r²SCAN+U gives Rb2Ni(SeO4)2·6H2O (space group P21/c, no. 14) a pressure coefficient of the band gap dE_g/dP of -55.1 meV/GPa, a calculated derivative of the band gap with respect to ln V of 1.47 eV, a calculated logarithmic volume derivative of the minimum direct bandgap of 1.17 eV, a slope of ln(magnetic moment) vs. ln(volume) of -0.02 and a bulk modulus B of 26.8 GPa.